First-principles data

According to LDA, melilite-type Y2Be2SiO7 has a calculated band gap of 5.27 eV.
At the r2SCAN level, tetragonal LuTa7Rh2 (P4/mmm) shows a total magnetic moment per atom of 0.00 μB per atom.